{"compound": "antipolar o-ZrO2 (Pbca) with 3.12% Ca cation substitution compensated by 1.56% vacancies on the O sublattice", "system": "epitaxially strained to the (111) plane of the polar phase at +3% biaxial strain, in its own lowest-energy orientation, single Zr31CaO63 SQS", "method": "r²SCAN+rVV10", "remark": "not checked against measurements", "energy referenced to the polar Pca21 film [meV per formula unit]": 8.1}
{"compound": "vacancy-compensated Ca-doped Hf0.5Zr0.5O2 (monoclinic, P21/c) with 3.12% Ca on cation sites and 1.56% vacancies on O sites", "system": "epitaxially strained to the (001) plane of the polar phase at +1% biaxial strain, in its own lowest-energy orientation, single Zr16Hf15CaO63 SQS", "method": "HSE06 on r²SCAN+rVV10 geometries", "remark": "not checked against measurements", "energy referenced to the polar Pca21 film [meV per formula unit]": -53.1}
{"compound": "polar orthorhombic (Pca21) HfO2 with Mg on 3.12% of the cation sites and compensating vacancies on 1.56% of the O sites", "system": "clamped to the polar phase's (111) plane at +2% biaxial strain, in its own lowest orientation, one quasi-random Hf31MgO63 cell", "method": "DFT-LDA", "remark": "not checked against measurements", "energy referenced to the polar Pca21 film [meV per formula unit]": 0.0}
{"compound": "orthorhombic Pca2₁ HfO2", "system": "epitaxially strained to the (101) plane of the polar phase at -1% biaxial strain, in its own lowest-energy orientation", "method": "HSE06 on r²SCAN+rVV10 geometries", "remark": "not checked against measurements", "energy referenced to the polar Pca21 film [meV per formula unit]": 0.0}
{"compound": "Ti-doped polar orthorhombic Hf0.5Zr0.5O2 (Pca2₁) with Ti on 6.25% of cation sites", "system": "epitaxially strained to the (001) plane of the polar phase at -3% biaxial strain, in its own lowest-energy orientation, single Hf15Zr15Ti2O64 SQS", "method": "HSE06 on r²SCAN+rVV10 geometries", "remark": "not checked against measurements", "energy referenced to the polar Pca21 film [meV per formula unit]": -64.7}
{"compound": "tetragonal (P42/nmc) Hf0.5Zr0.5O2 with Mg on 3.12% of the cation sites and compensating vacancies on 1.56% of the O sites", "system": "clamped to the polar phase's (111) plane at 0% biaxial strain, in its own lowest orientation, one quasi-random Zr16Hf15MgO63 cell", "method": "DFT (r2SCAN)", "remark": "the same calculation in r2SCAN+rVV10 missed its lab check", "energy referenced to the polar Pca21 film [meV per formula unit]": 41.2}
{"compound": "orthorhombic Pca2₁ ZrO2", "system": "epitaxially strained to the (001) plane of the polar phase at +1% biaxial strain, in its own lowest-energy orientation", "method": "DFT (PBEsol)", "remark": "not checked against measurements", "energy referenced to the polar Pca21 film [meV per formula unit]": -3.9}
{"compound": "Ce-doped polar orthorhombic Hf0.5Zr0.5O2 (Pca2₁) with Ce on 6.25% of cation sites", "system": "epitaxially strained to the (111) plane of the polar phase at +3% biaxial strain, in its own lowest-energy orientation, single Hf15Zr15Ce2O64 SQS", "method": "DFT (PBEsol)", "remark": "not checked against measurements", "energy referenced to the polar Pca21 film [meV per formula unit]": 0.0}
{"compound": "polar Pca2₁ HfO2 containing Ca on 3.12% of cation sites together with compensating O-site vacancies on 1.56% of O sites", "system": "epitaxially strained to the (111) plane of the polar phase at -1% biaxial strain, in its own lowest-energy orientation, single Hf31CaO63 SQS", "method": "HSE06 on r²SCAN+rVV10 geometries", "remark": "not checked against measurements", "energy referenced to the polar Pca21 film [meV per formula unit]": 0.0}
{"compound": "tetragonal (P42/nmc) Hf0.5Zr0.5O2 with Si on 6.25% of the cation sites", "system": "clamped to the polar phase's (001) plane at -3% biaxial strain, in its own lowest orientation, one quasi-random Hf15Zr15Si2O64 cell", "method": "HSE06 on r²SCAN+rVV10 geometries", "remark": "the same calculation in r2SCAN+rVV10 missed its lab check; the tetragonal cell is distorted, and is tetragonal only on average", "energy referenced to the polar Pca21 film [meV per formula unit]": -59.8}
{"compound": "Ti-doped polar orthorhombic ZrO2 (Pca2₁) with Ti on 6.25% of cation sites", "system": "epitaxially strained to the (111) plane of the polar phase at +3% biaxial strain, in its own lowest-energy orientation, single Zr30Ti2O64 SQS", "method": "DFT-LDA", "remark": "not checked against measurements; the polar phase is strongly distorted; the best-oriented polar phase is strongly distorted", "energy referenced to the polar Pca21 film [meV per formula unit]": 0.0}
{"compound": "Ge-doped polar orthorhombic ZrO2 (Pca2₁) with Ge on 6.25% of cation sites", "system": "epitaxially strained to the (001) plane of the polar phase at -3% biaxial strain, in its own lowest-energy orientation, single Zr30Ge2O64 SQS", "method": "DFT (PBEsol)", "remark": "not checked against measurements", "energy referenced to the polar Pca21 film [meV per formula unit]": -50.9}
{"compound": "antipolar orthorhombic (Pbca) HfO2 with Ba on 3.12% of the cation sites and compensating vacancies on 1.56% of the O sites", "system": "clamped to the polar phase's (001) plane at +3% biaxial strain, in its own lowest orientation, one quasi-random Hf31BaO63 cell", "method": "DFT (PBEsol)", "remark": "not checked against measurements", "energy referenced to the polar Pca21 film [meV per formula unit]": -37.0}
{"compound": "polar orthorhombic (Pca21) Hf0.5Zr0.5O2 with La on 6.25% of the cation sites and compensating vacancies on 1.56% of the O sites", "system": "clamped to the polar phase's (111) plane at -2% biaxial strain, in its own lowest orientation, one quasi-random Hf15Zr15La2O63 cell", "method": "DFT (r2SCAN)", "remark": "not checked against measurements", "energy referenced to the polar Pca21 film [meV per formula unit]": 0.0}
{"compound": "antipolar orthorhombic (Pbca) Hf0.5Zr0.5O2 with Sc on 6.25% of the cation sites and compensating vacancies on 1.56% of the O sites", "system": "clamped to the polar phase's (111) plane at -2% biaxial strain, in its own lowest orientation, one quasi-random Hf15Zr15Sc2O63 cell", "method": "DFT-LDA", "remark": "not checked against measurements", "energy referenced to the polar Pca21 film [meV per formula unit]": -16.6}
{"compound": "monoclinic (P21/c) HfO2 with Sc on 6.25% of the cation sites and compensating vacancies on 1.56% of the O sites", "system": "clamped to the polar phase's (001) plane at -3% biaxial strain, in its own lowest orientation, one quasi-random Hf30Sc2O63 cell", "method": "DFT-LDA", "remark": "not checked against measurements", "energy referenced to the polar Pca21 film [meV per formula unit]": -37.6}
{"compound": "vacancy-compensated Ga-doped Hf0.5Zr0.5O2 (monoclinic, P21/c) with 6.25% Ga on cation sites and 1.56% vacancies on O sites", "system": "epitaxially strained to the (001) plane of the polar phase at +1% biaxial strain, in its own lowest-energy orientation, single Hf15Zr15Ga2O63 SQS", "method": "DFT (PBEsol)", "remark": "not checked against measurements", "energy referenced to the polar Pca21 film [meV per formula unit]": -49.1}
{"compound": "antipolar orthorhombic (Pbca) Hf0.5Zr0.5O2 with Ge on 6.25% of the cation sites", "system": "clamped to the polar phase's (001) plane at 0% biaxial strain, in its own lowest orientation, one quasi-random Hf15Zr15Ge2O64 cell", "method": "DFT-LDA", "remark": "not checked against measurements", "energy referenced to the polar Pca21 film [meV per formula unit]": 6.8}
{"compound": "monoclinic (P21/c) ZrO2 with Y on 6.25% of the cation sites and compensating vacancies on 1.56% of the O sites", "system": "clamped to the polar phase's (111) plane at +1% biaxial strain, in its own lowest orientation, one quasi-random Zr30Y2O63 cell", "method": "HSE06 on r²SCAN+rVV10 geometries", "remark": "not checked against measurements", "energy referenced to the polar Pca21 film [meV per formula unit]": 34.2}
{"compound": "Si-doped polar orthorhombic HfO2 (Pca2₁) with Si on 6.25% of cation sites", "system": "epitaxially strained to the (111) plane of the polar phase at -2% biaxial strain, in its own lowest-energy orientation, single Hf30Si2O64 SQS", "method": "DFT (r2SCAN)", "remark": "not checked against measurements", "energy referenced to the polar Pca21 film [meV per formula unit]": -1.3}
{"compound": "tetragonal P42/nmc Hf0.5Zr0.5O2 with Y substituting 6.25% of the cation sites and charge-compensating vacancies on 1.56% of the O sites", "system": "epitaxially strained to the (111) plane of the polar phase at -3% biaxial strain, in its own lowest-energy orientation, single Hf15Zr15Y2O63 SQS", "method": "DFT-LDA", "remark": "the same calculation in r2SCAN+rVV10 missed its lab check; the tetragonal cell is distorted, and is tetragonal only on average", "energy referenced to the polar Pca21 film [meV per formula unit]": -45.2}
{"compound": "antipolar o-HfO2 (Pbca) with 3.12% Sr cation substitution compensated by 1.56% vacancies on the O sublattice", "system": "epitaxially strained to the (001) plane of the polar phase at +1% biaxial strain, in its own lowest-energy orientation, single Hf31SrO63 SQS", "method": "DFT (PBEsol)", "remark": "not checked against measurements", "energy referenced to the polar Pca21 film [meV per formula unit]": -20.9}
{"compound": "antipolar orthorhombic (Pbca) ZrO2 with Ba on 3.12% of the cation sites and compensating vacancies on 1.56% of the O sites", "system": "clamped to the polar phase's (111) plane at 0% biaxial strain, in its own lowest orientation, one quasi-random Zr31BaO63 cell", "method": "r²SCAN+rVV10", "remark": "not checked against measurements", "energy referenced to the polar Pca21 film [meV per formula unit]": -13.2}
{"compound": "antipolar o-ZrO2 (Pbca) with 6.25% Sc cation substitution compensated by 1.56% vacancies on the O sublattice", "system": "epitaxially strained to the (001) plane of the polar phase at +2% biaxial strain, in its own lowest-energy orientation, single Zr30Sc2O63 SQS", "method": "HSE06 on r²SCAN+rVV10 geometries", "remark": "not checked against measurements", "energy referenced to the polar Pca21 film [meV per formula unit]": -9.8}